First-principles data

Q: What does HSE06 give for the W interstitial in hexagonal GaN (charge +1, spin 1/2, about Cs symmetry, nucleus: Ga with 2 N at 1.87 to 1.89 Å and 1 W at 2.34 Å, 2.34 Å from the atom with the most spin, mean of 2 alike) (remark: the isotropic part lacks core polarization)?
A: The gallium-69 contact hyperfine constant is 92.3 MHz and the axial hyperfine coupling constant b of ⁶⁹Ga (with A∥ = a + 2b) is 15.0 MHz.

Task: estimate the DD-PBE0 on HSE06 geometries result for Be on Ga's site next to Sn on Ga's site in beta-Ga2O3 in C2/m (charge +1, spin 1/2, on the Ga site with 4 O at a mean 1.84 Å and the Ga site with 6 O at a mean 2.00 Å, about Cs symmetry, nucleus: Ga with 6 O at 1.94 to 2.09 Å, 4.18 Å from the atom with the most spin, mean of 2 alike) (remark: the isotropic part lacks core polarization).
Answer: gallium-69 contact hyperfine constant -3.09 MHz and axial hyperfine coupling constant b of ⁶⁹Ga (with A∥ = a + 2b) 0.22 MHz

Task: estimate the DD-PBE0 on HSE06 geometries result for a Ga antisite on the As site complexed with a N-for-As substitution in ZB GaAs (charge 0, spin 1, about Cs symmetry, nucleus: Ga with 4 Ga at 2.44 to 2.59 Å, part of the defect and with the most spin) (remark: the ground state is unsure; the isotropic part lacks core polarization).
Answer: gallium-69 contact hyperfine constant -59.6 MHz and axial hyperfine coupling constant b of ⁶⁹Ga (with A∥ = a + 2b) -37.4 MHz

Task: estimate the PBEsol on HSE06 geometries result for Cr on Ga's site in zinc-blende GaP in F-43m (charge -2, spin 5/2, about Td symmetry, nucleus: Ga with 4 P at 2.36 to 2.37 Å, 5.44 Å from the atom with the most spin, mean of 6 alike) (remark: the isotropic part lacks core polarization).
Answer: gallium-69 contact hyperfine constant 1.51 MHz and axial hyperfine coupling constant b of ⁶⁹Ga (with A∥ = a + 2b) 0.08 MHz

Q: What does PBEsol on HSE06 geometries give for Ga at a substitutional site complexed with the Mn interstitial in Si-I (charge +1, spin 5/2, about C3v symmetry, nucleus: Ga with 4 Si at 2.33 to 2.49 Å and 1 Mn at 2.47 Å, part of the defect, 2.47 Å from the atom with the most spin) (remark: the isotropic part lacks core polarization)?
A: The gallium-69 contact hyperfine constant is -9.80 MHz and the axial hyperfine coupling constant b of ⁶⁹Ga (with A∥ = a + 2b) is -3.44 MHz.

Q: What does HSE06 give for a Ga-for-Si substitution complexed with the F interstitial in 4H-SiC (4H polytype, charge -1, spin 1/2, on the hexagonal site of Si, about C1 symmetry, nucleus: Ga with 3 C at 1.93 to 2.00 Å and 1 F at 1.95 Å, part of the defect, 2.51 Å from the atom with the most spin) (remark: this charge is never the stable one; the isotropic part lacks core polarization)?
A: The gallium-69 contact hyperfine constant is -72.5 MHz and the axial hyperfine coupling constant b of ⁶⁹Ga (with A∥ = a + 2b) is 16.7 MHz.

Task: estimate the DD-PBE0 on HSE06 geometries result for a Ga-for-Al substitution complexed with a Mg-for-Al substitution in alpha-Al2O3 in R-3c, rhombohedral (charge +2, spin 3/2, about C1 symmetry, nucleus: Ga with 6 O at 1.87 to 2.08 Å, part of the defect, 4.92 Å from the atom with the most spin) (remark: the isotropic part lacks core polarization).
Answer: gallium-69 contact hyperfine constant -2.51 MHz and axial hyperfine coupling constant b of ⁶⁹Ga (with A∥ = a + 2b) 0.29 MHz